Calculated properties

Calculations on Mn at the Σ3 symmetric tilt boundary with (111) boundary plane and [1-10] tilt axis in fcc Rh (one solute atom per 0.75 nm²) with r2SCAN (remark: not checked against measurements; the host has moments that may be an artifact) yield an E(solute at its most stable site on either fracture surface) − E(solute on a substitutional site in bulk Rh) of -0.27 eV.